Computed values

PBEsol run on orthorhombic Si4C3Ge (space group Pmm2, #25), at 12 GPa finished: mean atomic volume = 11 Å3/atom
HSE06 run on tetragonal ZrPd2Au (space group I4/mmm, #139), at 5 GPa finished: mean atomic volume = 16 Å3/atom
LDA run on hexagonal VCrIr3Fe3 (space group P-6m2, #187) (remark: doubtful) finished: net spin moment = 0.4 Bohr magnetons per atom
r²SCAN run on tetragonal ordered In0.6Al0.4N (space group I-4m2, #119) finished: second-order elastic constant C33 = 214.5 GPa, second-order elastic constant C44 = 102.1 GPa, νH = 0.302, empirically estimated Vickers hardness = 11.41 GPa, vL (polycrystal) = 6.754 km s⁻¹, polycrystalline transverse sound velocity = 3.600 km s⁻¹
PBEsol run on PdCoO2 delafossite, uniaxial strain ∥ [1-100]: +1.5% finished: mean atomic volume = 10 Å3/atom
HSE06 run on tetragonal NbRuCo2 (space group P4/mmm, #123) finished: lowest optical phonon frequency at Γ (imaginary shown as negative) = 178.8 cm⁻¹
LDA run on BaSr2InO (space group P4/mmm) finished: mean atomic volume = 28 Å3/atom
HSE06 run on PbBi2SnO6 (space group R3) (remark: doubtful) finished: directional harmonic mean hole mass ⟨1/mh*⟩⁻¹ = 1.109 m_e
PET-OMAD-S+D3(BJ) (machine-learned potential) run on rhombohedral MgHg6Se5Te2 (space group R3m, #160), -2.4% biaxial strain parallel to (0001) (remark: without LO-TO splitting) finished: ω_max(Γ) = 322 cm⁻¹
PBEsol run on rhombohedral Ca2RuGa3 (space group R-3m, #166) finished: density of states N(E) averaged over approximately EF ± 0.4 eV = 0.600 states/eV per atom
HSE06 run on Ti2V3Pd (space group R-3m), on the lattice of Ti2V3Ni finished: lowest optical phonon frequency at Γ (imaginary shown as negative) = 171.3 cm⁻¹
HSE06 run on MoSiGe (space group P3212), -0.75% biaxial strain in the (0001) plane (remark: without LO-TO splitting) finished: ω_max(Γ) = 368 cm⁻¹